DFT results

Calculations on silver-site lead in SnAg2Ba5 (Fmmm) (sublattice concentration 1/8) with SOGGA11 yield a N(E) within ~0.4 eV of EF of 0.911 states/eV per atom.